First-principles data

According to SCAN+rVV10, HfTa3C2 (P-3m1) has a density of states within about 0.4 eV of the Fermi energy of 0.495 states/eV per atom.
At the PBEsol level, orthorhombic Ru-Co-Rh compound Ru3Co4Rh (Pmm2, no. 25) shows a net spin moment of 0.61 Bohr magnetons per atom.
At the PBEsol level, IrCoGe2 (Fm-3m) shows a frequency of the lowest Γ-point optical mode (negative values denote imaginary frequencies) of 148.9 cm^-1.
At the r2SCAN level, neutral interstitial oxygen in tetragonal Ba-In-Ga compound Ba5InGa2 (I4/mcm, no. 140) (32-atom cell) shows a density of states within about 0.4 eV of the Fermi energy of 0.933 states/eV per atom.
At the HSE06 level, rhombohedral Ti-Mo compound TiMo4 (R-3m, no. 166) (remark: doubtful: it includes the strain energy of another functional's geometry) shows a formation energy from the elements of -0.13 eV per atom.
According to r2SCAN, cubic CsKSiF6 (F-43m, no. 216) has a formation energy from the elements of -3.36 eV per atom.
At the LDA level, silicon-site phosphorus (next to 2 Ge and 2 Si) in tetragonal ordered Ge0.375Si0.625 (P-4m2, no. 115) (1 in 20) (remark: doubtful: it includes the strain energy of another functional's geometry) shows a substitutional energy of 0.23 eV.
According to vdW-DF3-opt1, zinc-site silver in cubic Y-Zn-Al compound Y2ZnAl (Fm-3m, no. 225) (1 in 8) (remark: doubtful: it includes the strain energy of another functional's geometry) has a substitutional energy of 0.16 eV.
According to B3PW91, monoclinic barium strontium zirconium oxide (Ba3Sr3ZrO8) (C2/m, no. 12) has a V/N of 19.2 Å³/atom.
According to SG4, the (11-20) surface of Mg2HgZnTe4 (P3m1) (9.0 Å film) has an electron affinity of 3.67 eV.
According to PBEsol, the cubic Y-Co-Zn compound Y2CoZn(1 1 0) surface (Fm-3m, no. 225) (12.0 Å film) has a specific surface energy of 1.19 J/m^2.
At the r2SCAN level, a (0 1 0) slab of monoclinic calcium iridium germanide (Ca3Ir2Ge4) (C2/m, no. 12) (4.3 Å film) shows a specific surface energy of 1.06 J/m^2.
According to r2SCAN, a neutral vacant oxygen site in trigonal strontium rhodium cobalt oxide (SrRhCoO6) (P312, no. 149) (27-atom cell) (remark: doubtful: the average over energy may be far from the value at the Fermi level itself, and can even change the other way) has a density of states within about 0.4 eV of the Fermi energy of 0.381 states/eV per atom and a spin polarization near EF of -47.40 %.
According to PBEsol, monoclinic MgZn2HgSe2Te2 (Pm, no. 6) has a mean Zn–neighbor distance (4 nearest neighbors) of 2.570 Å and a mean Mg–neighbor distance (4 nearest neighbors) of 2.658 Å.
According to r2SCAN, silicon-site antimony (6-fold site) in triclinic iron aluminum silicide (Fe3Al2Si3) (P-1, no. 2) (1 in 12) (remark: doubtful) has an a-axis length of 4.609 Å, a lattice parameter b of 6.326 Å, a lattice constant c of 7.473 Å, a mean distance between the dopant and its 6 nearest neighbours of 2.532 Å and a ΔV/V (per-atom volumes) of 3.190 %.
At the LDA level, nitrogen-site sulfur (site 2 of 2) in orthorhombic CaSiN2 (Pna21, no. 33) (1 in 16) (remark: doubtful: it includes the strain energy of another functional's geometry) shows a substitutional energy of 2.88 eV.
At the PBEsol level, silver-site indium (6-fold site) in rhombohedral zirconium silver sulfide (Zr3Ag3S8) (R-3m, no. 166) (1 in 6) shows a substitutional energy of -2.04 eV.
At the r2SCAN level, a neutral Ge-on-Mg antisite in MgLaRu2Ge2 (P4mm) (24-atom cell, from the pure elements) shows a defect formation enthalpy ΔHf of 0.97 eV.
At the PET-OMAD-S (machine-learned potential) level, La3Ag2Zn (P4/mmm) (remark: doubtful: it relaxed to a cell whose proportions differ from the given one's by over 8%) shows a frequency of the lowest Γ-point optical mode (negative values denote imaginary frequencies) of 47.70 cm^-1.
According to HISS, orthorhombic Fe-Co compound FeCo5 (Cmmm, no. 65) has a net spin moment of 2.02 Bohr magnetons per atom.
According to HSE06, gallium-site mercury in tetragonal Hf-Ti-Ga compound HfTi2Ga2 (P4/mbm, no. 127) (25% Hg) has a density of states within about 0.4 eV of the Fermi energy of 0.699 states/eV per atom.
According to r2SCAN, a neutral vacant silver site in rhombohedral Ba-Ag-Ga compound Ba4Ag2Ga (R-3m, no. 166) (28-atom cell) has a density of states within about 0.4 eV of the Fermi energy of 0.782 states/eV per atom.
According to SevenNet-0 (machine-learned potential), Mg4IrNiIn2 (P-6m2) has a formation energy from the elements of -0.26 eV per atom.
In the lab, bulk MgSe (zinc blende, F-43m) shows a band gap of 4.05 eV (300 K). At the WC level, the NiAs-type MgSe(11-20) surface (11.5 Å film) shows a computed bandgap energy of 2.14 eV.